1. Pd6AuAl2 in Fmmm: r2SCAN optical absorption per unit volume of a small spherical particle in water between 400 and 700 nm 22 μm²/μm³, optical absorption per unit volume of a small spherical particle in water between 700 and 1350 nm 5.1 μm²/μm³
2. tetragonal Mn4CoRu3 in P4/mmm: r2SCAN avg. Bader charge (Mn) 0.63 e, avg. Bader charge (Co) -0.45 e, avg. Bader charge (Ru) -0.69 e
3. hexagonal ScCuIn in P-62m: r2SCAN lightness in the CIE L*a*b* color space 78, CIE 1976 a* coordinate -1, CIE b* 8, C*_ab 8
4. tetragonal HfMo2 in I4/mmm: r2SCAN calculated band gap including spin-orbit coupling 0.00 eV; vs observed: HfMo2 (Laves): band gap 0 eV (a metal, no gap)
5. rhombohedral RhPd2AgIn4 in R-3m: r2SCAN hyperbolic spectral bandwidth Δ(ħω) 0.00 eV, ⟨ε_2^inter⟩ (800–2500 nm) 18
6. monoclinic GaV2Cl6 in C2/m: r2SCAN+U+rVV10 in-plane electron effective mass 3.4 m_0, electron DOS mass m_de 7.7 m_0, N_C (300 K) 5.4e+20 cm⁻³, energy separation to the next conduction band of the same spin 1.93 eV, effective mass (holes) 4.2 m_0, in-plane m_h* 2.9 m_0
7. tetragonal Ta5VFe4 in P4/mmm: r2SCAN avg. Bader charge (Ta) 0.61 e, avg. Bader charge (V) 0.32 e, avg. Bader charge (Fe) -0.84 e
8. Mg2Cu2Ga3 in C2/m: r2SCAN (remark: metallic, and in good metals electrons carry most of the heat) B/G 2.06, longitudinal sound velocity 4.89 km s⁻¹, shear wave velocity 2.66 km s⁻¹, average sound velocity 2.96 km s⁻¹, Debye temperature T_D 350 K, glass limit of κ_lat 0.89 W/(m·K)